Computed values

* HCOOH adsorbed on Ru(0001) precovered with 2,3-dimethylbutadiene at 1.3 molecules per nm², 1.59 nm² cell, dmbd: 2,3-dimethylbutadiene: r2SCAN+rVV10//rev-vdW-DF2 (remark: the same calculation in rev-vdW-DF2 missed its lab check on clean surfaces; the clean surface's cell may differ in width) change in adsorption energy from the clean surface (positive if weaker) 0.04 eV
* H2O adsorbed on Rh(211) precovered with 1.7 acac per nm², 1.78 nm² cell, acac: acetylacetonate: optB88-vdW//rev-vdW-DF2 (remark: the same calculation in rev-vdW-DF2 missed its lab check on clean surfaces; the clean surface's cell may differ in width) change in adsorption energy from the clean surface (positive if weaker) -0.23 eV
* CH2CH2OH on Mo(110) in the presence of preadsorbed Cp (2.3 × 10¹⁴ cm⁻²), supercell area of 1.75 nm²: optB88-vdW//rev-vdW-DF2 (remark: the same calculation in rev-vdW-DF2 missed its lab check on clean surfaces; the clean surface was searched harder than the layer; the clean surface's cell may differ in width) change in adsorption energy from the clean surface (positive if weaker) 0.32 eV